Calculated properties

- Nb2Mo [I4/mmm], (110) surface: r2SCAN (remark: on (110), O next to Nb, H to Mo and Nb) ΔE‡_diss(H₂O*, r²SCAN) 0.21 eV, r2SCAN saddle-point energy for H₂O dissociation -0.484 eV
- Hf₆PtBi₂ [No. 189]: r2SCAN shear modulus of elasticity 62 GPa, Young's modulus E 160 GPa